When Na$_{2}$CdSe$_{2}$ [Iba2, orthorhombic] is calculated with HSE06, the atomic volume is 27.3 Å3/atom.

When TlCuMnO2 [Ima2] is calculated with r2SCAN, the atomic volume is 15.5 Å3/atom.

When LiB [P63/mmc] is calculated with r2SCAN, the atomic volume is 10.8 Å3/atom.

When LiYbAs [Pnma, orthorhombic] is calculated with r2SCAN+rVV10, the atomic volume is 19.5 Å3/atom.